ωB97M-V/SMD//B3LYP-D4 with no outer waters predicts that aqueous [Ni(OH)(H2O)5]⁺ (octahedral, triplet) has an intrinsic atomic orbital (IAO) charge of the Ni atom of 1.39 e, an IAO fragment charge of the hydroxido ligand of -0.80 e, an average H2O ligand charge (IAO) of 0.08 e, an IAO charge on the most positive H of 0.432 e and a N_α − N_β on Ni of 1.77.

ωB97M-V/SMD//B3LYP-D4 with no outer waters gives aqueous [Ni(C6H5O2)(H2O)4]⁺ (octahedral, triplet, ligand bound by 1 phenolic O and 1 phenolic OH, protonated at coordinated phenolic O; ligand, in any protonation state: catecholate) an intrinsic atomic orbital (IAO) charge of the Ni atom of 1.39 e, an intrinsic atomic orbital charge on the catecholate ligand of -0.76 e, an average H2O ligand charge (IAO) of 0.09 e, an IAO charge on the most positive H of 0.437 e and a N_α − N_β on Ni of 1.77.